First-principles data

Within SevenNet-0 (machine-learned potential), Ba₂O₆PbSn (#123) is found to have a volume of 15.6 Å³/atom.